Calculated properties

At the MACE-MPA-0 (machine-learned potential) level, a neutral Ge vacancy (VGe) (next to 1 Ge and 3 Sn) in GeSiSn in P3m1 (vs. pure elements, 36 atoms/cell) shows a formation energy of 0.80 eV.
At the r2SCAN level, a neutral Sn vacancy (VSn) in Ag₃AlCu₃Sn in Pm (vs. pure elements, 32 atoms/cell) (remark: doubtful) shows a formation energy of 1.00 eV.
At the PBEsol level, a neutral Ta vacancy (VTa) in N₄Nb₃Ta in Pmm2 (vs. pure elements, 32 atoms/cell) shows a formation energy of 2.05 eV.
At the PBEsol level, a neutral Ga vacancy (next to 1 Al, 2 S and 1 Se) in a sheet of AlGa5Se3S3 (36-atom cell, from the pure elements) shows a formation energy of 2.27 eV.
At the PBEsol level, a neutral Pd vacancy in C15 CaPd2 in Fd-3m (24-atom cell, Pd-rich) shows a formation energy of 1.89 eV.
At the MACE-MPA-0 (machine-learned potential) level, a neutral Sn vacancy in cubic BaSnO3 in Pm-3m (40-atom cell, from the pure elements) shows a formation energy of 9.22 eV.
According to PW91, a neutral Nb-on-K antisite in K3B2Nb3O12 in P-62m (40-atom cell, from the pure elements) (remark: doubtful: it includes the strain energy of another functional's geometry) has a formation energy of 5.83 eV.
At the SevenNet-0 (machine-learned potential) level, a neutral Y vacancy (VY) (site 2 of 2) in NbO₈TaY₂ in C2 (vs. pure elements, 24 atoms/cell) shows a formation energy of 14.19 eV.